Calculated properties

Task: estimate the one-shot HSE06 on r²SCAN+rVV10 orbitals and geometries result for a freestanding Hf₀.₅Zr₀.₅O₂ membrane with (001) faces and 6 cation layers, derived from the monoclinic P21/c polymorph (Hf and Zr in alternate planes, 2×1 cell, bare, doped with 1 Ce for Hf per 53 Å² cell, dopants in the second cation layer at the face with the lower vacuum level before doping) (remark: the same calculation in r2SCAN+rVV10 missed its lab check).
Answer: segregation energy of Ce from the film's middle, negative if favorable -0.099 eV per Ce

Q: What does PBEsol on r²SCAN+rVV10 geometries give for an isolated TiO₂(101) slab of 6 cation layers cleaved from bulk anatase (I41/amd) (dopants in the surface cation layer: 1 Ce for Ti in a bare 2×1 cell of 39 Å²) (remark: the same calculation in r2SCAN+rVV10 missed its lab check)?
A: The segregation energy of Ce from the film's middle, negative if favorable is -0.855 eV per Ce.